DFT results

According to r2SCAN+rVV10, a shorted capacitor of polar (Pca21) Hf0.5Zr0.5O2 (111) between Pt(111) electrodes (10 cation planes thick, ordered alloy, fcc Pt strained to fit the film, abrupt single-domain model, polarization counted from cubic fluorite, at the interface that the polarization points away from) (remark: not checked against measurements; an electrode reconstructed) has a number of contacts from film Zr to electrode Pt, normalized by interface area of 11.0 per nm², a shortest distance from a film zirconium atom to an electrode platinum atom of 3.08 Å and an average Zr(film)–Pt(electrode) contact distance of 3.41 Å.